r2SCAN meta-GGA run on monoclinic WO₃ [#14] finished: density = 7.18 g/cm³, energy above competing phases = -48 meV/atom, cohesive energy = 6.44 eV/atom [experiment: density 7.27 g/cm³ (X-ray density), cohesive energy 2439.8 kJ/mol (enthalpy of atomisation at 298.15 K)]